When B_i at the Σ3 (111)[1-10] STGB in CsCl-type NiAl (segregant areal density 1.76 nm^-2) is calculated with RPBE (remark: not checked against measurements), the lowest segregation energy relative to the same kind of site in bulk NiAl (negative if bound) is -1.24 eV.